Simulation summary

At the LAK on r2SCAN geometries level, an H atom (neighbours In at 1.78 Å (which has 3 O); nearest O at 2.73 and 2.77 Å) at an O vacancy with one H 2.6 Å away (charge 0; as H on metal; the missing O was bonded to 4 In; the metals nearest to the vacant site are In at 2.1 Å, In at 2.2 Å, In at 2.6 Å, In at 2.7 Å and Ga at 3.6 Å) in low-density amorphous InGaZnO4 (5.53 g/cm³) (remark: not checked against measurements; a learned potential made the glass; this form is never the stable one in HSE06) shows a ¹H a_iso of 62.9 MHz, a smallest-magnitude eigenvalue of the ¹H hyperfine matrix of 61.5 MHz, a principal hyperfine parameter A_ii of ¹H (second largest in magnitude) of 62.4 MHz and an A_max(¹H) (hyperfine principal value of largest magnitude) of 64.8 MHz.

According to RPBE//rev-vdW-DF2, the reaction H2* → 2 H* on Al/Co-terminated CoAl(110) precovered with 14.3 Al per nm² (surface cell area 0.91 nm²) (remark: an adsorbed state may be short-lived) has an activation energy from the adsorbed reactant of 0.70 eV.

According to PBEsol on HSE06 geometries, Si_Hf–Mg_Hf in monoclinic HfO2 in P2_1/c (charge -1, spin 1/2, about C1 symmetry, nucleus: Hf with 7 O at 2.00 to 2.26 Å, 2.2 Å from the atom with the most spin) (remark: this charge is never the stable one) has a N↑ − N↓ in the atom's Voronoi cell of -0.010 electrons.

According to binary-encounter-Bethe (BEB) theory on G0W0 levels//ωB97X-D3(BJ), gaseous GeH(NMe2) (name: (dimethylamido)hydridogermanium) (remark: not checked against measurements) has a Maxwellian-averaged ionization rate coefficient at an electron temperature of 2 eV of 6.1e-16 m³/s, a Maxwellian-averaged ionization rate coefficient at an electron temperature of 3 eV of 4e-15 m³/s, a Maxwellian-averaged ionization rate coefficient at an electron temperature of 5 eV of 2.2e-14 m³/s and a Maxwellian-averaged ionization rate coefficient at an electron temperature of 10 eV of 1e-13 m³/s.

At the r2SCAN on HSE06 geometries level, O_C–B_C in cubic diamond (C) (charge -2, spin 1/2, about C1 symmetry, nucleus: C with 4 C at 1.53 to 1.55 Å, 2.33 Å from the atom with the most spin, the lower in isotropic coupling's size of 2 such) (remark: in a test radical the isotropic part was over 25% off the all-electron value) shows an isotropic HFCC for ¹³C of 43.6 MHz and a b(¹³C) (where A∥ = a + 2b) of 3.48 MHz.

At the DD-PBE0 level, hydrogen interstitial (H_i) in amorphous In-Mg oxide with In:Mg = 5:1 (remark: a learned potential made the glass; not checked against measurements) shows a σ[ε(+1/-1)] across samples (lowest-energy site for each q, only the hydride for q = -1) of 0.10 eV.

At the HSE06 hybrid DFT level, Zn_Ga–S_O in beta-Ga2O3 (charge 0, spin 1/2, on the Ga site with 4 O at a mean 1.84 Å and the O site with 3 Ga at a mean 1.91 Å, about Cs symmetry, nucleus: Ga with 5 O at 1.94 to 2.12 Å and 1 S at 2.32 Å, 2.32 Å from the atom with the most spin, mean of 2 alike) (remark: this charge is never the stable one) shows a N↑ − N↓ in the atom's Voronoi cell of -0.002 electrons, a s contribution to the site's PAW-sphere spin magnetisation of -0.003 electrons and a p-orbital spin population in the atom's PAW sphere of -0.004 electrons.

At the r2SCAN+rVV10 level, a freestanding (101)-oriented tetragonal Hf0.5Zr0.5O2 (P42/nmc) thin film with a thickness of 6 cation layers (indexed on a 3.6 × 3.6 × 5.2 Å cell, Hf and Zr in alternate planes, with 2 H2O taken up on each face, doped with 1 Ge for Hf per 45 Å² cell, dopants in the middle layers) (remark: not checked against measurements) shows an energy of solution of germanium from rutile GeO2, forming monoclinic HfO2 of 0.244 eV per Ge.

According to RPBE//r2SCAN+rVV10, the reaction AsH2* → AsH* + H* (decomposition of an adsorbed fragment; the group's H moves to a surface Ge atom that is three or more bonds from its site, and its As atom bonds to a surface Ge atom that is two bonds from its site) at the two atoms of one dimer (Ge-AsH2 and Ge-H) on otherwise clean Ge(001)-2×1 (2.56 nm² cell) (remark: r2SCAN+rVV10 missed its lab check on barriers; a lower path may exist; other bonds change too; the saddle covers only part of the step) has an energy barrier of 1.88 eV.

According to B3LYP-D4/C-PCM, TS1 of Si(NHSiH3)(OH)2-NHSiH3 + H2O (silicon nitride cluster model, Si–N cleavage, NH3-assisted, aq.) (3 further explicit waters, etchant at 1 mol/L, associative path; at this point: Si-O forms and H transfer) has a d(Si–N) for the bond to the leaving group of 1.737 Å, a magnitude of the imaginary wavenumber of 699 cm^-1, an incipient Si–O bond length of 1.932 Å and an angle between the incoming and leaving groups at the reaction center of 87 °.

At the CCSD(T)//ωB97X-D3(BJ) level, the gas-phase dissociative ionization e⁻ + PGMEA → CH3OCH2CHCH3 + OAc⁺ (rearranged) + 2 e⁻ (parent molecule: 1-methoxy-2-propyl acetate) shows a reaction threshold energy from thermochemistry at 0 K of 11.55 eV.

At the r2SCAN meta-GGA level, Ge on Ga's site at the perfect basal screw dislocation in GaN in P6_3mc (Burgers vector 1/3⟨11-20⟩, line along ⟨11-20⟩, core structure: shuffle set, in the middle of a six-membered ring, one defect per 12.7 Å of line) (remark: not checked against measurements) shows an ε(+1/-1) − E_VBM,bulk at the core of 2.08 eV.

At the r2SCAN meta-GGA level, interstitial O near the interface of Si2N2O on Si(001) (0.6 Å into the Si from interface 2, bonded to 2 Si at charge 0, bonded to 2 Si at charge -2) (remark: one site in one model; shallow levels aren't counted; the defect moves or rebonds away from this site) shows an equilibrium charge state for any Fermi level position in the Si gap of 0.00 e.

At the ωB97M-V//ωB97X-D3(BJ) level, the protonolysis reaction Ti(CH3)(NH2)Cl2(g) + NH3(g) → Ti(CH3)(NH2)2Cl(g) + HCl(g) shows a κ_Eck at 100 °C for the highest-lying TS of 1, a κ_Eck at 200 °C for the highest-lying TS of 1, a κ_Eck at 300 °C for the highest-lying TS of 1 and a κ_Eck at 400 °C for the highest-lying TS of 1.

According to PBE0-D3(BJ)//ωB97X-D3(BJ), the gas-phase ion-pair formation e⁻ + Ru(CO)2(tBu-dad) → Ru(CO)(tBu-dad)⁻ + CO⁺ + e⁻ (tBu-dad: 1,4-di-tert-butyl-1,4-diazabutadiene) (remark: not checked against measurements; a ground state's spin is unsure) has a reaction threshold energy from thermochemistry at 0 K of 15.16 eV.

At the G0W0@ωB97X-D3(BJ)//ωB97X-D3(BJ) level, gaseous Rh(C5Me5)(CO) (name: carbonyl(pentamethylcyclopentadienyl)rhodium) (remark: not checked against measurements; a ground state's spin is unsure) shows a binding energy of occupied level 1, counted from the highest, with levels of like energy grouped of 6.2 eV, a binding energy of occupied level 2, counted from the highest, with levels of like energy grouped of 7.4 eV, a binding energy of occupied level 3, counted from the highest, with levels of like energy grouped of 8.0 eV, a binding energy of occupied level 4, counted from the highest, with levels of like energy grouped of 8.8 eV, a binding energy of occupied level 5, counted from the highest, with levels of like energy grouped of 9.1 eV and a binding energy of occupied level 6, counted from the highest, with levels of like energy grouped of 9.3 eV.